Calculated properties

[rev-vdW-DF2] subsurface interstitial F under the Ru/Si-terminated CsCl-type RuSi(110) surface, 1.4 F atoms/nm², most stable site up to 2.15 Å deep (remark: a host atom moved far off its site; metastable, as a structure with a displaced host atom lies lower): vibrational frequency of F in the fixed host (lowest of three modes) = 221 cm⁻¹, vibrational frequency of F in the fixed host (middle of three modes) = 294 cm⁻¹, vibrational frequency of F in the fixed host (highest of three modes) = 628 cm⁻¹
[rev-vdW-DF2] F at a subsurface interstitial site of Si-terminated PtSi(011), axis convention b < a < c, 10.1 F atoms per nm² (8 per cell), most weakly bound atom in the most stable subsurface site at 2.37–4.73 Å, other atoms of the layer left on the surface (remark: the layer reconstructs the surface, and other reconstructions may be lower; metastable, as a structure with a displaced host atom lies lower): vibrational frequency of F in the fixed host (lowest of three modes) = 159 cm⁻¹, vibrational frequency of F in the fixed host (middle of three modes) = 259 cm⁻¹, vibrational frequency of F in the fixed host (highest of three modes) = 629 cm⁻¹
[rev-vdW-DF2] F at a subsurface interstitial site of Al-terminated RuAl(100), 4 F adatoms per cell (5.6 nm⁻²), the most weakly bound one moved to its preferred site between 2.15 and 4.3 Å deep while the rest remain adsorbed: vibrational frequency of F in the fixed host (lowest of three modes) = 268 cm⁻¹, vibrational frequency of F in the fixed host (middle of three modes) = 329 cm⁻¹, vibrational frequency of F in the fixed host (highest of three modes) = 406 cm⁻¹
[rev-vdW-DF2] atomic F on the Co/Si-terminated CoSi(100) surface, the most weakly bound atom of an adsorbed layer of 5.1 F atoms/nm² (4 per cell), with the others left on the surface, most stable site: vibrational frequency of F in the fixed host (lowest of three modes) = 61 cm⁻¹, vibrational frequency of F in the fixed host (middle of three modes) = 117 cm⁻¹, vibrational frequency of F in the fixed host (highest of three modes) = 590 cm⁻¹
[rev-vdW-DF2] interstitial fluorine in the subsurface region of stepped Mo(321), 6 F adatoms per cell (10.8 nm⁻²), the most weakly bound one moved to its preferred site between 2.15 and 4.3 Å deep while the rest remain adsorbed: vibrational frequency of F in the fixed host (lowest of three modes) = 344 cm⁻¹, vibrational frequency of F in the fixed host (middle of three modes) = 516 cm⁻¹, vibrational frequency of F in the fixed host (highest of three modes) = 563 cm⁻¹